crystal	symmetry	case	method	computed electronic band gap [eV]
Ti$_2$CN$_4$	P$\bar{3}$m1, No. 164	constrained to the Hf$_2$CN$_4$ lattice	r2SCAN+SOC	0.88
Ba$_2$NF	R$\bar{3}$m, No. 166	-	HSEsol+SOC	1.82
AlCs$_2$Cl$_5$	P4/mmm, No. 123	-	DSH	7.65
LiCsTeBrCl$_5$	P1, No. 1	-	LDA	2.85
BeZn3Se4	Pm	+1.6% biaxial strain in the (010) plane	r2SCAN0	3.71
NaBaHgAs	F-43m	-	PBEsol	0.65
Cu2Au	Immm	on the lattice of Pd2Au	PBEsol	0.00
In$_2$S$_2$BrI	Pmm2, No. 25	-	r2SCAN+rVV10	1.87
Y3LiCu2	P4/mmm	-	r2SCAN	0.00
NbTaSn$_2$O$_7$	Cm, No. 8	+3% [001] uniaxial strain, lateral dimensions fixed	DD-RSH-CAM	3.28
NiZrHfSi3	Amm2	-	vdW-DF3-opt2	0.00
Mo$_2$PbCaO$_8$	I$\bar{4}$, No. 82	-	r2SCAN+rVV10	2.93